Computed values

YHoK₂Te₄ (space group P2/m, No. 10) by r²SCAN+rVV10 → m*_h,a 0.37 m_0, hole effective mass along b 0.37 m_0, out-of-plane hole effective mass (⊥ ab) 2.3 m_0
BiTi₂Hf (space group P4/mmm, No. 123) by DFT (r2SCAN) → calculated band-gap energy (incl. SOC) 0.00 eV
VBaO₃Cl (space group Pnma, No. 62) by DFT (r2SCAN) → compression modulus 58 GPa
Zn₃CrHf₄ (space group P4/mmm, No. 123) by DFT (r2SCAN) → mean Bader charge on hafnium atoms 1.04 e, mean Bader charge on chromium atoms -0.91 e, mean Bader charge on zinc atoms -1.09 e